First-principles data

Calculations on the complex formed by an O-on-N substitution and a S-on-N substitution in zincblende boron nitride (charge +1, spin 1/2, about Cs symmetry, nucleus: B with 3 N at 1.53 to 1.54 Å and 1 S at 1.78 Å, 2.66 Å from the atom with the most spin) with hybrid DFT (HSE06) (remark: this charge is never the stable one; in a test radical the isotropic part was over 25% off the all-electron value) yield a ¹¹B isotropic HFCC of 26.3 MHz and a dipolar hyperfine coupling T of ¹¹B (A∥ = a_iso + 2T) of 2.57 MHz.